[SCAN] MoNi2Al (space group P4/mmm) (remark: doubtful: it includes the strain energy of another functional's geometry): formation energy = -0.3 eV per atom
[r²SCAN+rVV10] Ni7Cu (space group Fm-3m), on the lattice of Pd7Cu: calculated band gap = 0.0 eV
[MACE-MPA-0 (machine-learned potential)] Rh2Cd3In (space group Fmmm): shear modulus (Hill average) = 38.84 GPa, Young's modulus (Hill average) = 99.20 GPa, highest zone-centre vibration of the computed cell = 206.0 cm⁻¹, energy of mixing from RhIn2 and RhCd2 in the I4/mcm structure = -27.16 meV/atom, Poisson's ratio (Hill average) = 0.277, longitudinal speed of sound in a polycrystal = 3.885 km/s
[DSH] Al3PAs2 (space group P3m1): calculated band gap = 2.2 eV
[PET-OMAD-S (machine-learned potential)] CsBiTe2 (space group R-3m): elastic constant C44 = 17.48 GPa, Poisson's ratio (Hill average) = 0.281, longitudinal speed of sound in a polycrystal = 2.488 km/s, transverse speed of sound in a polycrystal = 1.374 km/s, elastic Debye temperature = 133.4 K
[DD-RSH-CAM+SOC] ordered Na0.25Li0.75Cl0.5I0.5 (space group C2): calculated band gap = 6.7 eV
[r2SCAN] K2Na2TiTe4 (space group C222), -2% biaxial strain in the (100) plane: lowest optical phonon at the zone centre (negative if imaginary) = -25.81 cm⁻¹
[HSEsol] Cs2SrMnI5Br (space group I4mm): volume = 42 Å³ per atom
[PBEsol] ordered Mg0.5Hg0.25Zn0.25S (space group P3m1), at 2 GPa (remark: doubtful): mean electronic relative permittivity = 5.689, long-wavelength refractive index (mean over directions) = 2.385
[MACE-MPA-0+D3(BJ) (machine-learned potential)] Sb2Se2Te (space group R-3m), +4.5% shear strain between [11-20] and [0001] (remark: without LO-TO splitting): highest zone-center phonon = 199 cm⁻¹
[optPBE-vdW] Ti2V2CN3 (space group Cmmm): volume = 9 Å³ per atom
[r2SCAN] NaIrTe2 (space group P-3m1): density = 7.754 g/cm³, mean distance to the nearest neighbour = 2.824 Å, lattice constant a = 4.084 Å, lattice constant c = 6.975 Å, mean distance from the Na site to its 14 nearest neighbours = 3.626 Å